Calculated properties

Compound; Space group; Case; Method; Remark; Result
MgY2S3; -; thin (100)-oriented layer, film thickness ~8 Å, {110}-oriented with respect to the parent cubic axes; DFT (PBEsol); -; work function 3.01 eV
ZrSnTe10; Amm2, no. 38; -; rev-vdW-DF2; -; V/N 34.3 Å3/atom
PtAuAl4; P4/mmm, no. 123; Pb dopant on an Al site (Pb_Al), substituted fraction x = 1/16; WC; doubtful: it includes the strain energy of another functional's geometry; substitution energy E_sub 1.61 eV
Ag3MnP2O8; P-1, no. 2; neutral interstitial O (O_i), simulation box of 42 atoms; DFT (PBEsol); doubtful: the run may have ended in a false, metastable or unconverged electronic or spin state; net spin magnetisation per cell 14 Bohr magnetons
Cs2MnZnF6; Fm-3m, no. 225; -; r2SCAN meta-GGA; -; lattice constant a 8.535 Å
W3B2 (101) surface; P4/mbm, no. 127; 9.7 Å thin film; optPBE-vdW; -; work function 4.47 eV
TiNbMoCo; Imm2; (010) surface, 8.5 Å film; HSE06 hybrid DFT; -; mean density of states in a window of roughly ±0.2 eV centred on EF 0.769 states/eV per atom
FeRh4Si2; R-3m, no. 166; Zn dopant on a Fe site (Zn_Fe), substituted fraction x = 1/4; DFT-LDA; doubtful: it includes the strain energy of another functional's geometry; substitution energy E_sub -1.01 eV
Cr4AgZnTe2Se6; R3m; -; r2SCAN meta-GGA; -; calculated Eg 0.00 eV
ordered Ga0.8Al0.2As (100) surface; I-4, no. 82; 9.0 Å thin film; r2SCAN meta-GGA; doubtful: it includes the strain energy of another functional's geometry; surface formation energy 1.13 J/m2
LiSrBi (100) surface; Pnma, no. 62; 12.1 Å thin film; r2SCAN meta-GGA; doubtful: the cells may differ in a second way, such as a distortion that only some of them made, so their differences needn't come from the stated change; surface formation energy 0.78 J/m2
Sc2TeSe; P63/mmc; -; SCAN+rVV10; doubtful: it includes the strain energy of another functional's geometry; formation energy -1.58 eV/atom